Calculations on Cr1 O4 Zr1 (P2/c) (for T = 300 K) with r²SCAN+U yield a phonon frequency below which 50% of the heat is carried for a grain size of 100 nm of 127 cm⁻¹ and a phonon frequency below which 90% of the heat is carried for a grain size of 100 nm of 364 cm⁻¹.
With r²SCAN, we obtain for MgSb2O6 (P42/mnm) (at 600 K) a phonon frequency below which 50% of the heat is carried for a grain size of 100 nm of 113 cm⁻¹ and a phonon frequency below which 90% of the heat is carried for a grain size of 100 nm of 294 cm⁻¹.